According to DFT-r2SCAN, a substitutional Se impurity at the Te site in maslovite (BiPtTe) (1 out of 8) has a density of states within about 0.4 eV of the Fermi energy of 0.427 states/eV per atom.